Within PBEsol ΔSCF on r2SCAN+rVV10 geometries, a surface Ir atom (bonded to 9 Ir, and to 2 C of the adsorbate; 1.1 Å below the adsorbate-free surface's top heavy atom; one of 2 alike) beside intact adsorbed benzene on Ir(111) slab with a p(2×2) array of O adatoms in threefold fcc positions (¼ monolayer) (at a coverage of 0.98/nm²) (remark: its lab check passed, but had no case like this; a bond of the surface opens) is found to have a BE(Ir 4f7/2) relative to the Fermi edge with single-line experimental calibration of 60.70 eV and an Ir 4f7/2 core-level shift with respect to the substrate line of -0.10 eV.